{"compound": "Ba2Si2P", "space_group": "Fmmm, no. 69", "method": "HSE", "computed Eg [eV]": 0.00}
{"compound": "Mn4Y3CaSrK3O16", "space_group": "P-1, no. 2", "method": "HSE", "computed Eg [eV]": 1.62}
{"compound": "SnZn19Te20", "space_group": "P-4, no. 81", "system": "NM calculation", "method": "r2SCAN+rVV10", "computed Eg [eV]": 0.92}
{"compound": "ordered Hf0.75Ti0.25O2", "space_group": "P-1, no. 2", "method": "HSE", "computed Eg [eV]": 4.59}
{"compound": "Rh7Ta4Hf2Sb7", "space_group": "P1, no. 1", "method": "r²SCAN", "computed Eg [eV]": 1.33}
{"compound": "TiRuB3", "space_group": "R-3m", "method": "r²SCAN", "computed Eg [eV]": 0.00}
{"compound": "ZrTe2O8", "space_group": "C2/c", "method": "HSE", "computed Eg [eV]": 3.05}
{"compound": "La4LiKGe2Te3", "space_group": "P3m1, no. 156", "method": "r²SCAN", "computed Eg [eV]": 0.16}
{"compound": "ZnSiS3", "space_group": "P-1", "method": "HSE", "computed Eg [eV]": 3.98}
{"compound": "LuTbBr3", "space_group": "Pbam, no. 55", "method": "HSE", "remark": "4f levels left out", "computed Eg [eV]": 1.20}
{"compound": "W3SeS5", "space_group": "Cmc2_1, no. 36", "method": "HSE", "computed Eg [eV]": 1.50}
{"compound": "Ti3Ba2O8", "space_group": "Cmmm, no. 65", "method": "HSE", "computed Eg [eV]": 2.93}